Calculated properties

Task: estimate the PBE0-D3(BJ)/SMD//B3LYP-D4 result for hydrolytic cleavage of the silicon–nitrogen bond of the SiCN model compound Si(OH)₃-N(CH₃)₂ by H₃O⁺ in aqueous acid (3 further explicit waters, etchant at 1 mol/L, associative path) (remark: this method missed its lab check).
Answer: ΔG of the reactant complex vs. separated reactants (25 °C) -28.5 kJ mol⁻¹, Gibbs free energy of the first transition state (Si-O bond formation) relative to the separated reactants at 25 °C -8.7 kJ mol⁻¹, ΔGIM relative to the sum of the isolated reactants (adduct intermediate, T = 25 °C) -14.7 kJ mol⁻¹, G(TS2) − ΣG(isolated reactants) for Si–N bond breaking with 4 H transfers at 25 °C 4.0 kJ mol⁻¹ and free energy of the product complex with respect to the isolated reactants at 25 °C -96.9 kJ mol⁻¹

Task: estimate the r²SCAN+rVV10 result for the reaction Hf(NEtMe)4 → C12H31HfN4* + H* (by C-H scission, with the H going to the surface's N; Hf(NEtMe)4 = tetrakis(ethylmethylamido)hafnium) on clean TiN(100) surface (1.16 nm² cell) (remark: crowded by its periodic images).
Answer: dTS(H–N) of the bond formed in the reaction 1.17 angstrom, dTS(C–H) of the bond cleaved in the reaction 1.46 angstrom and lower limit of the transition-state imaginary frequency 637 cm^-1

Task: estimate the ωB97M-V/SMD//B3LYP-D4 with 12 explicit outer waters result for the aqueous complexation of [Pd(H₂O)₄]²⁺ by C₂H₈N₂ yielding [Pd(C₂H₈N₂)(H₂O)₂]²⁺ + 2 H₂O (ligand, in any protonation state: ethylenediamine) (remark: this method missed its lab check; the method's mean absolute error on like measurements is 1.8 log units; a structure keeps a stray imaginary mode).
Answer: base-10 logarithm of the binding constant K at 25 °C 24.3 and ΔG°_rxn(25 °C) -138.6 kJ mol⁻¹

Q: What does r²SCAN+rVV10 give for a gain peak (mostly the symmetric B-H stretch of BH2 bonded to Ge and Si) in the infrared difference spectrum (after less before, reacting groups only, field normal to the surface, 20 cm-1 line width) of the step B2H6(g) → BH3* + BH3(g) (at the two atoms of one dimer (bare Si and bare Ge)) on Si (001) (2×1 phase, H-capped elsewhere) (2.4 nm² cell) (remark: not checked against measurements; this method's intensities are noisy on Si and Ge, and weak ones by twofold or more; the product may have lower forms)?
A: The IR band strength gained per cell, quoted for a single line with the same peak height is 23 km/mol.